At the r2SCAN, from the optical spectrum level, Na5Ge3 in P6_3/mcm shows a free-carrier plasma energy of 3.17 eV.
According to PBEsol, from the optical spectrum, PdPt2Al6 in P-3m1 (wavelength: 532, thickness: 10) has a free-carrier plasma energy of 7.46 eV.
At the r2SCAN, from the optical spectrum level, Cu5HgSn2Te4Se4 in P-42m (wavelength: 633, thickness: 10) shows a free-carrier plasma energy of 1.79 eV.
At the r2SCAN, from the optical spectrum level, K4PdAu5 in C2/m shows a free-carrier plasma energy of 3.65 eV.
At the r2SCAN, from the optical spectrum level, Cs3AuBr in Ama2 shows a free-carrier plasma energy of 1.32 eV.
At the r2SCAN, from the optical spectrum level, Ca3ErO4 in Pm-3m shows a free-carrier plasma energy of 4.23 eV.
According to r2SCAN, from the optical spectrum, Cu10Si3 in P-43m has a free-carrier plasma energy of 3.36 eV.
According to r2SCAN+rVV10, from the optical spectrum, Li2Zr2N3 in R-3m has a free-carrier plasma energy of 3.96 eV.
At the r2SCAN, from the optical spectrum level, Cs5RbO in Immm shows a free-carrier plasma energy of 1.65 eV.
At the r2SCAN+rVV10, from the optical spectrum level, Sc3As2S in Immm shows a free-carrier plasma energy of 4.30 eV.
According to r2SCAN+D4, from the optical spectrum, Y2Hg9Ge4F24 in P-1 (wavelength: 633, thickness: 10) has a free-carrier plasma energy of 4.49 eV.
At the r2SCAN, from the optical spectrum level, Cu14Zn9Si3 in R3m shows a free-carrier plasma energy of 4.23 eV.